We ran ωB97X-D3(BJ) on gaseous TiCl3(dmae)⁻ (doublet, anion of: trichloro(2-dimethylaminoethoxo)titanium) and found that its minimum bond angle θ(Cl–Ti–N) is 84 °, its widest angle at titanium between Ti–Cl and Ti–N bonds is 170 °, its minimum bond angle θ(Cl–Ti–O) is 98 °, its widest angle at titanium between Ti–Cl and Ti–O bonds is 135 ° and its N–Ti–O valence angle is 75 °.